Calculations on B15GeMg4 [#8] (middle pair) with DFT-r2SCAN (remark: doubtful) yield a pair binding energy (negative = bound) of -1.210 eV.
Calculations on Co2Ni4Zr (101) [#139] (7.3 Å film) with DFT-PBEsol yield a work function Φ of 4.9 eV.